DFT results

Within DFT (PBE), tetragonal Br2 Cs4 I3 Rb1 (P4/mmm) is found to have an energy of formation of -1.7 eV per atom.
tetragonal F5 K2 Na3 (I4/mmm) was studied in DFT (PBE) (remark: doubtful: it includes the strain energy of another functional's geometry), where its energy of formation equals -2.7 eV per atom.
Within rev-vdW-DF2, hexagonal Mo1 Re1 S4 (P-6m2) is found to have an energy of formation of -0.7 eV per atom.
Nb2PtCu (P4/mmm) was studied in DFT-LDA (remark: doubtful: it includes the strain energy of another functional's geometry), where its energy of formation equals -0.1 eV per atom.